First-principles data

formula & space group & system & functional & remark & result \\
\hline
Sr2GaAl7 & P-4m2 & neutral Al vacancy (site 4 of 5), 40-atom cell, from the pure elements & optB88-vdW & doubtful: it includes the strain energy of another functional's geometry & energy of formation 1.01 eV \\
Hf3Rh2In3 & P-62m & Pt substituting for Rh, 1 in 6 & GGA-PBEsol & - & substitution energy -0.39 eV \\
Hg$_{2}$ZnSe$_{3}$ & P3m1 & neutral mercury vacancy (VHg) (site 1 of 2), cell size N$_{atoms}$ = 24 & HSE & doubtful: the moment doesn't fit the electron count, so bands are partly filled on this k-mesh & calculated largest energy gap near the Fermi level 0.673 eV; calculated occupied-unoccupied gap 0.000 eV; total spin magnetic moment of the cell 0.750 μ_B; maximum local spin moment 0.169 μ_B \\
L10 NiPt & P4/mmm & cadmium on the platinum site (CdPt), with 25% cadmium & GGA-PBEsol & - & a-axis lattice constant 2.714 Å; lattice parameter c 3.560 Å; ⟨d⟩ from the doped site to its 12 NNs 2.650 Å; change in average atomic volume 2.237 % \\
InGa3S6 & P1 & - & HSE03 & - & absorption edge at α = 10 μm⁻¹ 3.832 eV; spectral reflectance at 589 nm 18.52 %; refractive index at 589 nm 2.511; k (589 nm) 0.000; refractive index at 193 nm 2.629; k (193 nm) 1.646 \\
WCo4Al & P-3m1 & (10-10) surface, 4.0 Å film & GGA-PBEsol & - & net magnetic moment μ 0.75 Bohr magnetons per atom \\
Au$_{3}$In$_{4}$Sn$_{2}$ & I$\bar{4}$m2 & neutral carbon in an interstitial position (C$_{i}$), cell size N$_{atoms}$ = 45 & HSE & - & N(E) within ~0.4 eV of E$_{F}$ 0.305 states/eV per atom \\
BeCd$_{2}$ZnS$_{4}$ & R3m & (11$\bar{2}$0) surface plane, 7.7 Å thick & HSE & - & calculated lowest direct band-gap energy E$_{dir}$ 3.144 eV \\
Ti$_{4}$AlSiC$_{2}$ & P$\bar{6}$m2 & neutral titanium vacancy (VTi) (site 1 of 2), cell size N$_{atoms}$ = 32 & r²SCAN & - & N(E) within ~0.4 eV of E$_{F}$ 0.406 states/eV per atom \\
CaFeGe$_{2}$O$_{6}$ & C2/c & (001) surface plane, 10.4 Å thick & PBEsol+DMFT & - & largest paramagnetic-state d-shell local moment at long times 3.869 μ_B; highest instantaneous on-site magnetic moment of the d electrons 3.887 μ_B \\
Hf2Zr4Si3 & Amm2 & - & r²SCAN & - & v$_{t}$ (polycrystal) 3.320 km s⁻¹; θ$_{D}$ from the mean sound velocity 407.5 K \\
Mn$_{2}$FeCo & I4/mmm & (100) surface plane, 3.4 Å thick & r²SCAN & - & E$_{vac}$ − E$_{F}$ 4.03 eV \\
Mg$_{2}$PtAg$_{3}$O$_{6}$ & - & (010)-oriented film, approximately 14 Å in thickness, {11-20}-oriented in the parent hexagonal frame, calcium in place of the outermost magnesium & HSE & - & N(E) within ~0.2 eV of E$_{F}$ 0.351 states/eV per atom \\
K$_{5}$PdO$_{2}$Br & P4/mmm & calcium on the potassium site (CaK) (10-fold site), 1-in-20 replacement & SevenNet-l3i5 (machine-learned potential) & - & substitution energy -0.43 eV \\
Nb$_{2}$Mo$_{2}$O$_{11}$ & R$\bar{3}$m & tungsten on the molybdenum site (WMo), 1-in-4 replacement & PET-OMAD-S+D3(BJ) (machine-learned potential) & - & substitution energy -0.43 eV \\
AlB$_{4}$N$_{4}$P & Cm & - & PET-OMat-S (machine-learned potential) & - & modulus of rigidity (Hill average) 207.9 GPa; isotropic Young's modulus in the Voigt–Reuss–Hill (VRH) scheme 491.6 GPa; highest phonon frequency at q = 0 for the cell used in the calculation 1043 1/cm; mixing energy relative to B$_{5}$N$_{4}$P and Al$_{5}$N$_{4}$P in the Imm2 structure 64.46 meV per atom; isotropic Poisson ratio (VRH) 0.182; calculated Vickers hardness (empirical relation) 31.39 GPa \\